crystal	space group	theory	formation energy per atom [eV/atom]	experimental value
TaS5	P21/m	r2SCAN+rVV10	-0.54	-
V2GdO4	I41/amd	DFT-r2SCAN	-2.92	-
Pd2BiSb	P-6m2	r2SCAN+rVV10	-0.36	-
Ga5Ca	P6/mmm	DFT (LDA)	-0.20	-
Ni2VTe3	P21/m	DFT-r2SCAN	-0.36	-
Ti2PbO5	Pmmn	r2SCAN+rVV10	-2.85	-
Ga2Cu3Mn3	R3m	DFT-r2SCAN	-0.13	-
Mn2Ge	Pnma	DFT-r2SCAN	-0.17	-
N8O16Sb7AsF48	Immm	optB86b-vdW	-1.68	-
SnHgF6	R-3	r2SCAN+rVV10	-2.33	-
W2CuAl5	P4/mmm	DFT-r2SCAN	-0.17	-
stannite CdAg2GeSe4	-	DFT-r2SCAN	-0.37	-
Al24Sr16O48TeSe3	F-43m	DFT-r2SCAN	-3.23	-
Ce2ZnBi4	P-4m2	r2SCAN+rVV10	-0.68	-
SnBa2Te3	Pnma	r2SCAN+rVV10	-1.31	-
double perovskite BiYBa2O6	-	r2SCAN+rVV10	-2.74	-
SnRb4O3	Pbca	r2SCAN+rVV10	-1.48	-
lead tetraborate	Pmn21	DFT-HSE06	-2.33	formation enthalpy -2858 kJ/mol, or -2.468 eV/atom (298 K)
MgGeTeO6	P-31c	DFT-HSE06	-1.65	-
TmCsSiS4	P212121	DFT-HSE06	-1.58	-
TlBi3Si6O18	P3	r2SCANh	-2.36	-
CoFeP	Pnma	DFT-r2SCAN	-0.43	-
GaKSb4	Pnma	DFT-r2SCAN	-0.32	-
NaCl-type lanthanum phosphide	-	r2SCAN+rVV10	-1.82	formation enthalpy -72.2 kcal/mol (NaCl type)
Ga3Fe3Mn2	Cm	DFT-r2SCAN	-0.11	-
AlB2-type tantalum diboride	-	DFT (LDA)	-0.72	formation enthalpy -0.7227 eV/atom (hexagonal, 298 K)
FeTi3	Immm	DFT-r2SCAN	-0.08	-
Bi2NiHo6	P-62m	DFT-r2SCAN	-0.61	-
GaZn2O2N	P63mc	r2SCAN+rVV10	-1.34	-
ZnCd7Hg16Mg8S32	I-42m	HSEsol	-0.72	-
WZn2O4	C2/c	PBE0	-1.62	-
V3GaO9	P21/m	DFT-HSE06	-2.08	-